First-principles data

compound & space group & system & theory & remark & result \\
\hline
TiSb2 (titanium diantimonide) & - & (101) film, thickness ≈ 11 Å & PBEsol & - & density of states within about 0.2 eV of the Fermi level 0.629 states/eV per atom \\
CuAlAsI & R3m & sheet, 4-layer stack & PBE+D4 & - & density of states within about 0.2 eV of the Fermi level 0.366 states/eV per atom \\
orthorhombic TiNiSi & Pnma & (100) surface, 6.1 Å film & r²SCAN & - & density of states within about 0.2 eV of the Fermi level 0.582 states/eV per atom \\
zinc-blende gallium bismuthide (1 1 0) surface & - & 13.4 Å thick film & PBEsol & doubtful & density of states within about 0.2 eV of the Fermi level 0.052 states/eV per atom \\
AlCu (11-20) surface & R-3m & 8.3 Å thick film & LDA & - & density of states within about 0.2 eV of the Fermi level 0.435 states/eV per atom \\
TiCu & - & (100) film, around 8 angstroms thick, outermost copper swapped out for silver & WC & - & density of states within about 0.2 eV of the Fermi level 1.083 states/eV per atom \\
LiAg & - & (10-10) film, around 8 angstroms thick, outermost lithium swapped out for cadmium & PBE & - & density of states within about 0.2 eV of the Fermi level 0.363 states/eV per atom \\
TiIrO4 (0 1 0) surface & Cmmm & 6.4 Å thick film & PBEsol & - & density of states within about 0.2 eV of the Fermi level 0.612 states/eV per atom \\
Pd (palladium) & - & (10-10) film, around 9 angstroms thick, outermost palladium swapped out for rhodium & r²SCAN & doubtful & density of states within about 0.2 eV of the Fermi level 1.948 states/eV per atom \\
Ti4Al2CN (10-10) surface & P-3m1 & 13.1 Å thick film & PBE & - & density of states within about 0.2 eV of the Fermi level 0.663 states/eV per atom \\
rutile vanadium dioxide (0 0 1) surface & - & 7.0 Å thick film & LDA & - & density of states within about 0.2 eV of the Fermi level 0.550 states/eV per atom; spin polarisation near the Fermi level 55.80 %; largest spin moment on one atom 0.812 μB \\
AgCu2 (10-10) surface & P-3m1 & 9.3 Å thick film & LDA & doubtful: the k-mesh, or the interpolation on it, may be too coarse & density of states within about 0.2 eV of the Fermi level 0.329 states/eV per atom \\